According to r2SCAN+rVV10, P42/nmc-phase ZrO2 whose cation sites are 12.5% Gd and whose O sites are 3.12% vacant, the vacancies compensating the dopant (clamped to the polar phase's (111) plane at -2% biaxial strain, in its own lowest orientation, one quasi-random Zr28Gd4O62 cell) (remark: the tetragonal cell is distorted, and is tetragonal only on average) has a Z*(Gd), mean of 4.06 e, a Z*(Zr), mean of 5.39 e and a Z*(O), mean of -2.70 e.

At the r2SCAN+rVV10 level, polar orthorhombic (Pca21) Hf0.5Zr0.5O2 with Gd on 6.25% of the cation sites and compensating vacancies on 1.56% of the O sites ((111) film at +1% biaxial strain, one quasi-random Hf15Zr15Gd2O63 cell) shows a Z*(Gd), mean of 4.03 e, a Z*(Hf), mean of 5.22 e, a Z*(Zr), mean of 5.29 e and a Z*(O), mean of -2.63 e.

At the r2SCAN+rVV10 level, P42/nmc-phase HfO2 whose cation sites are 12.5% Gd and whose O sites are 3.12% vacant, the vacancies compensating the dopant (clamped to the polar phase's (111) plane at -2% biaxial strain, in its own lowest orientation, one quasi-random Hf28Gd4O62 cell) (remark: the tetragonal cell is distorted, and is tetragonal only on average) shows a Z*(Gd), mean of 4.02 e, a Z*(Hf), mean of 5.21 e and a Z*(O), mean of -2.61 e.

According to r2SCAN+rVV10, P42/nmc-phase ZrO2 whose cation sites are 6.25% Gd and whose O sites are 1.56% vacant, the vacancies compensating the dopant (clamped to the polar phase's (111) plane at 0% biaxial strain, in its own lowest orientation, one quasi-random Zr30Gd2O63 cell) has a Z*(Gd), mean of 4.06 e, a Z*(Zr), mean of 5.42 e and a Z*(O), mean of -2.71 e.

At the r2SCAN+rVV10 level, polar orthorhombic (Pca21) HfO2 with Gd on 6.25% of the cation sites and compensating vacancies on 1.56% of the O sites ((001) film at +2% biaxial strain, one quasi-random Hf30Gd2O63 cell) shows a Z*(Gd), mean of 3.99 e, a Z*(Hf), mean of 5.17 e and a Z*(O), mean of -2.59 e.

According to r2SCAN+rVV10, P21/c monoclinic ZrO2 with 6.25% Gd and 3.12% Ge cation-site substitution and 1.56% compensating O-site vacancies (stress-free, one quasi-random Zr29Gd2GeO63 cell) has a Z*(Gd), mean of 4.00 e, a Z*(Zr), mean of 5.27 e, a Z*(Ge), mean of 4.00 e and a Z*(O), mean of -2.61 e.

At the r2SCAN+rVV10 level, polar orthorhombic (Pca21) ZrO2 with Gd on 12.5% of the cation sites and compensating vacancies on 3.12% of the O sites (stress-free, one quasi-random Zr28Gd4O62 cell) (remark: a more distorted form of the stress-free polar phase is lower) shows a Z*(Gd), mean of 4.05 e, a Z*(Zr), mean of 5.30 e and a Z*(O), mean of -2.65 e.

At the r2SCAN+rVV10 level, tetragonal (P42/nmc) ZrO2 with Gd on 3.12% of the cation sites, Sc on 3.12% of the cation sites and compensating vacancies on 1.56% of the O sites (stress-free, one quasi-random Zr30GdScO63 cell) shows a Z*(Gd), mean of 4.06 e, a Z*(Zr), mean of 5.43 e, a Z*(Sc), mean of 3.92 e and a Z*(O), mean of -2.71 e.